* Mg3Au3Ge [R-3m, No. 166]: optB86b-vdW average volume per atom 19.5 Å3/atom